Simulation summary

ωB97M-V//ωB97X-D3(BJ) run on gaseous B2Cl4, name: diboron tetrachloride finished: B 2p component of the MO hosting the attached electron after geometry relaxation of the anion = 52 %, Cl 3p component of the MO hosting the attached electron after geometry relaxation of the anion = 28 %, weight of the relaxed anion's excess-electron orbital outside the span of the occupied free-atom shells = 21 %, r_rms of the extra electron's orbital in the relaxed anion = 1.9 Å
DFT (r2SCAN) run on InGaZnO4 (amorphous), Zn atom (bonded to 4 O; 2.97 Å from the defect) at interstitial H (charge -1; as a hydroxyl; nearest metals Ga at 2.4 Å, Ga at 2.6 Å, Zn at 2.9 Å, In at 2.9 Å and Zn at 3.0 Å) (remark: not checked against measurements; a learned potential made the glass; it may ionize in a larger cell; metals trap two of the electrons, and in HSE06 such forms are almost never as stable as charge +1; includes a lasting rearrangement of the glass; without the cell's charged background, about 0.2 eV higher per unit of positive charge; with the core hole its sign may differ) finished: initial-state Zn 1s binding energy relative to the average for zinc in the defect-free film = -0.06 eV, initial-state Zn 1s core-level binding energy shift relative to the same atom in the defect-free structure = -0.11 eV
DFT (r2SCAN) run on Ta at the coincidence boundary between Ru (0001) and 3C-SiC (111) terminated by Si, interfacial solute density of one atom per 0.76 nm², 4:3 surface cells in coincidence at 30°, SiC side strained by 1.4% and 1.4% (remark: not checked against measurements; an idealized interface, with no sites tried inside the SiC; a lower, rearranged form on a fracture surface isn't counted; includes a transfer of charge that parted faces wouldn't have) finished: surface segregation energy, substitutional solute in bulk Ru to the SiC fracture surface, negative if bound = 2.14 eV
rev-vdW-DF2 run on Al2O3(0001) (α phase, clean surface), ordered monolayer of the phosphonic acid C8H19O3P (R-PO(OH)2 → RPO3H* + H*, R = octyl, H* on a surface anion), Γ = 3.41 molecules nm⁻², 2/cell (remark: this kind of calculation missed its lab check; protons moved, so the layer isn't quite the equation's product; includes a rearrangement of the surface) finished: ML thickness (top atom of uncoated substrate to top atom of film, leaving out H) = 10.2 Å